Computed values

Cl/Mo(100) at a coverage of 20.2 atoms/nm², recoil ejection of Cl from the surface, one trajectory with 5.484 eV imparted along the outward normal to Cl lying 2.27 Å below the uppermost atom and held to the surface by 1 Cl-Mo bond, 0.79 nm² surface cell at 0 K | r2SCAN molecular dynamics | rise of the Cl (at 9.64 fs): 0.52 Å | rise of the Cl (at 20.11 fs): 1.05 Å | rise of the Cl (at 30.98 fs): 1.57 Å | rise of the Cl (at 42.61 fs): 2.08 Å | rise of the Cl (at 53.04 fs): 2.52 Å | rise of the Cl (at 66.41 fs): 3.05 Å